Calculated properties

At the r²SCAN and r²SCAN+rVV10 level, C<sub>11</sub>H<sub>10</sub>Cl<sub>2</sub>N<sub>4</sub>OZn (space group Fdd2, #43) (remark: signs depend on the cell's orientation) shows a r<sub>33</sub>^ion of 2.75 pm/V, a r<sub>13</sub>^ion of 1.43 pm/V, a r<sub>51</sub>^ion of 1.14 pm/V, a r<sub>23</sub>^ion of -1.09 pm/V and a r<sub>42</sub>^ion of -0.75 pm/V.

At the r2SCAN level, CaTaO<sub>2</sub>N (space group Pmc2<sub>1</sub>, #26) (remark: signs depend on the cell's orientation) shows a r<sub>33</sub>^ion of 52.3 pm/V, a r<sub>23</sub>^ion of 13.4 pm/V, a r<sub>13</sub>^ion of 11.9 pm/V, a r<sub>42</sub>^ion of 8.20 pm/V and a r<sub>51</sub>^ion of 4.61 pm/V.

At the r2SCAN level, IrSbS (space group Pca2<sub>1</sub>, #29) (remark: signs depend on the cell's orientation) shows a r<sub>23</sub>^ion of 0.11 pm/V, a r<sub>42</sub>^ion of -0.05 pm/V, a r<sub>51</sub>^ion of 0.01 pm/V, a r<sub>13</sub>^ion of 0.00 pm/V and a r<sub>33</sub>^ion of 0.05 pm/V.

At the r2SCAN level, Ti<sub>2</sub>NiRuSb<sub>2</sub> (space group I-42d, #122) (remark: signs depend on the cell's orientation) shows a r<sub>63</sub>^ion of 1.13 pm/V and a r<sub>41</sub>^ion of 1.00 pm/V.

According to r2SCAN, CsLaP<sub>4</sub>O<sub>12</sub> (space group P2<sub>1</sub>, #4) (remark: signs depend on the cell's orientation) has a r<sub>43</sub>^ion of 1.68 pm/V, a r<sub>32</sub>^ion of 0.91 pm/V, a r<sub>12</sub>^ion of -0.32 pm/V, a r<sub>41</sub>^ion of 0.29 pm/V, a r<sub>22</sub>^ion of 0.02 pm/V and a r<sub>63</sub>^ion of 0.13 pm/V.

According to r2SCAN, Li<sub>2</sub>BaSiO<sub>4</sub> (space group P6<sub>3</sub>cm, #185) (remark: signs depend on the cell's orientation) has a r<sub>33</sub>^ion of 0.34 pm/V, a r<sub>51</sub>^ion of -0.73 pm/V and a r<sub>13</sub>^ion of -0.68 pm/V.

At the r2SCAN level, InGaN2 (space group Pmc21) (remark: signs depend on the cell's orientation) shows a r<sub>13</sub>^ion of 1.08 pm/V, a r<sub>51</sub>^ion of 0.54 pm/V, a r<sub>33</sub>^ion of -1.43 pm/V, a r<sub>23</sub>^ion of 0.91 pm/V and a r<sub>42</sub>^ion of 0.68 pm/V.

At the r2SCAN level, Li<sub>8</sub>TaNb<sub>7</sub>O<sub>24</sub> (space group R3, #146) (remark: signs depend on the cell's orientation) shows a r<sub>33</sub>^ion of -22.4 pm/V, a r<sub>51</sub>^ion of -15.2 pm/V, a r<sub>13</sub>^ion of -7.95 pm/V, a r<sub>22</sub>^ion of 4.78 pm/V, a r<sub>11</sub>^ion of 0.10 pm/V and a r<sub>41</sub>^ion of 0.00 pm/V.

At the r2SCAN level, chalcopyrite-type LiPN<sub>2</sub> (remark: signs depend on the cell's orientation) shows a r<sub>41</sub>^ion of -0.04 pm/V and a r<sub>63</sub>^ion of 0.63 pm/V.

According to r2SCAN, Sn<sub>2</sub>B<sub>2</sub>O<sub>5</sub> (space group P1, #1) (remark: signs depend on the cell's orientation) has a r<sub>23</sub>^ion of -1.74 pm/V, a r<sub>11</sub>^ion of -0.62 pm/V, a r<sub>13</sub>^ion of 0.93 pm/V, a r<sub>51</sub>^ion of -0.51 pm/V, a r<sub>32</sub>^ion of 0.42 pm/V and a r<sub>31</sub>^ion of -0.20 pm/V.

According to r²SCAN and r²SCAN+rVV10, SbP<sub>5</sub> (space group Cm, #8) (remark: signs depend on the cell's orientation) has a r<sub>33</sub>^ion of -2.60 pm/V, a r<sub>31</sub>^ion of -4.73 pm/V, a r<sub>11</sub>^ion of -1.25 pm/V, a r<sub>53</sub>^ion of -0.13 pm/V, a r<sub>51</sub>^ion of 0.13 pm/V and a r<sub>13</sub>^ion of -0.22 pm/V.

At the r2SCAN level, Li<sub>2</sub>CaHfF<sub>8</sub> (space group I-4, #82) (remark: signs depend on the cell's orientation) shows a r<sub>51</sub>^ion of 0.65 pm/V, a r<sub>13</sub>^ion of 0.18 pm/V, a r<sub>63</sub>^ion of 0.19 pm/V and a r<sub>41</sub>^ion of -0.21 pm/V.

According to r2SCAN, ZnS (space group P3m1, #156) (remark: signs depend on the cell's orientation) has a r<sub>33</sub>^ion of -0.51 pm/V, a r<sub>22</sub>^ion of 0.28 pm/V, a r<sub>13</sub>^ion of 0.27 pm/V and a r<sub>51</sub>^ion of 0.27 pm/V.

At the r2SCAN level, AgGaS<sub>2</sub> (space group Pna2<sub>1</sub>, #33) (remark: signs depend on the cell's orientation) shows a r<sub>33</sub>^ion of 1.29 pm/V, a r<sub>13</sub>^ion of -0.90 pm/V, a r<sub>23</sub>^ion of -0.91 pm/V, a r<sub>51</sub>^ion of -0.80 pm/V and a r<sub>42</sub>^ion of -0.71 pm/V.

At the r²SCAN and r²SCAN+rVV10 level, Sr<sub>2</sub>MgBiSb (space group Cmc2<sub>1</sub>, #36) (remark: signs depend on the cell's orientation) shows a r<sub>23</sub>^ion of 0.89 pm/V, a r<sub>42</sub>^ion of 0.32 pm/V, a r<sub>51</sub>^ion of -0.09 pm/V, a r<sub>33</sub>^ion of -1.24 pm/V and a r<sub>13</sub>^ion of 0.44 pm/V.

According to r²SCAN and r²SCAN+rVV10, Ga<sub>2</sub>Te<sub>2</sub>Se (space group Cc, #9) (remark: signs depend on the cell's orientation) has a r<sub>33</sub>^ion of 2.86 pm/V, a r<sub>13</sub>^ion of -1.80 pm/V, a r<sub>11</sub>^ion of 1.11 pm/V, a r<sub>51</sub>^ion of -0.41 pm/V, a r<sub>23</sub>^ion of -0.63 pm/V and a r<sub>42</sub>^ion of 0.00 pm/V.